Calculated properties

| crystal | space group | method | result |
|---|---|---|---|
| Au12Ga2In5 | C2/m, monoclinic | r2SCAN | orbital-resolved DOS at EF for Au 5d (eV⁻¹ per Au atom) 0.068; orbital-resolved DOS at EF for In 5s (eV⁻¹ per In atom) 0.086; orbital-resolved DOS at EF for In 5p (eV⁻¹ per In atom) 0.31; orbital-resolved DOS at EF for Ga 4s (eV⁻¹ per Ga atom) 0.091; orbital-resolved DOS at EF for Ga 4p (eV⁻¹ per Ga atom) 0.33 |
| AuCa2Pt | Fm-3m, cubic | r2SCAN | orbital-resolved DOS at EF for Ca 3d (eV⁻¹ per Ca atom) 0.55; orbital-resolved DOS at EF for Pt 5d (eV⁻¹ per Pt atom) 0.12; orbital-resolved DOS at EF for Au 5d (eV⁻¹ per Au atom) 0.033 |
| Ag2Cs3F9Y | P-3m1, trigonal | r2SCAN | orbital-resolved DOS at EF for Ag 4d (eV⁻¹ per Ag atom) 0.99; orbital-resolved DOS at EF for Y 4d (eV⁻¹ per Y atom) 0.017; orbital-resolved DOS at EF for F 2p (eV⁻¹ per F atom) 0.12 |
| Cu4Hf3Si6 | I4/mmm, tetragonal | r2SCAN | orbital-resolved DOS at EF for Hf 5d (eV⁻¹ per Hf atom) 0.40; orbital-resolved DOS at EF for Cu 3d (eV⁻¹ per Cu atom) 0.064; orbital-resolved DOS at EF for Si 3p (eV⁻¹ per Si atom) 0.16 |
| Ga7Zn5 | C2/m, monoclinic | r2SCAN | orbital-resolved DOS at EF for Zn 3d (eV⁻¹ per Zn atom) 0.011; orbital-resolved DOS at EF for Ga 4s (eV⁻¹ per Ga atom) 0.13; orbital-resolved DOS at EF for Ga 4p (eV⁻¹ per Ga atom) 0.27 |
| AsGe2La6Te3 | C2/m, monoclinic | r2SCAN+rVV10 | orbital-resolved DOS at EF for Te 5s (eV⁻¹ per Te atom) 0.001; orbital-resolved DOS at EF for Te 5p (eV⁻¹ per Te atom) 0.045 |
| C2GeTi3 | P6_3/mmc, hexagonal | r2SCAN | orbital-resolved DOS at EF for Ti 3d (eV⁻¹ per Ti atom) 0.54; orbital-resolved DOS at EF for Ge 4s (eV⁻¹ per Ge atom) 0.013; orbital-resolved DOS at EF for Ge 4p (eV⁻¹ per Ge atom) 0.15; orbital-resolved DOS at EF for C 2p (eV⁻¹ per C atom) 0.045 |
| Bi2Rh | Pnnm, orthorhombic | r2SCAN+rVV10 | orbital-resolved DOS at EF for Rh 4d (eV⁻¹ per Rh atom) 0.30; orbital-resolved DOS at EF for Bi 6s (eV⁻¹ per Bi atom) 0.024; orbital-resolved DOS at EF for Bi 6p (eV⁻¹ per Bi atom) 0.26 |